[DFT-r2SCAN] Na2Nb2MoS6 (R32): E(VB) − E(VB−1) = 0.12 eV
[r2SCAN+rVV10] C20H23N3O7 (P1): E(VB) − E(VB−1) = 0.52 eV
[DFT-r2SCAN] Li2SrSiO4 (I-42m): E(VB) − E(VB−1) = 0.11 eV
[r2SCAN+rVV10] ordered Cs0.25Li0.75SrCl3 (Im-3): E(VB) − E(VB−1) = 0.00 eV
[DFT-r2SCAN] KBaIrH6 (F-43m): E(VB) − E(VB−1) = 0.00 eV
[DFT-r2SCAN] NaY2BiO6 (R3): E(VB) − E(VB−1) = 0.01 eV
[r2SCAN+rVV10] C4H4ClN3 (P21/c): E(VB) − E(VB−1) = 0.00 eV
[DFT-r2SCAN] Ba3CeAl2O8 (P-3m1): E(VB) − E(VB−1) = 0.00 eV
[DFT-r2SCAN] Y4O(NO3)(OH)9 (P21): E(VB) − E(VB−1) = 0.00 eV
[r2SCAN+rVV10] C2H6BF4N5 (P-1): E(VB) − E(VB−1) = 0.12 eV
[DFT-r2SCAN] RbLi3Se2 (C2/m): E(VB) − E(VB−1) = 0.08 eV
[r2SCAN+rVV10] ordered Cs2Rb0.5K0.5Bi (P-6m2): E(VB) − E(VB−1) = 0.08 eV
[r2SCAN+rVV10] Ra3Te2Se (P-3m1): E(VB) − E(VB−1) = 0.00 eV
[DFT-r2SCAN] SrAlSi5O2N7 (P1): E(VB) − E(VB−1) = 0.47 eV
[DFT-r2SCAN] Li2HP3O9 (P1): E(VB) − E(VB−1) = 0.01 eV
[DFT-r2SCAN] Zn3Sb4O6F6 (I-43m): E(VB) − E(VB−1) = 0.00 eV